{"compound": "NaTlSeS2", "space_group": "Cc", "method": "PBEsol", "average volume per atom [Å^3/atom]": 25.7}
{"compound": "Cu3VS3Se", "space_group": "R3m", "method": "r2SCAN+SOC", "average volume per atom [Å^3/atom]": 20.0}
{"compound": "BaZnNiGa", "space_group": "R3m", "method": "HSE06", "ΔH_f [eV/atom]": -0.29}
{"compound": "MgInAlTe4", "space_group": "I-4", "method": "r2SCAN", "average volume per atom [Å^3/atom]": 34.3}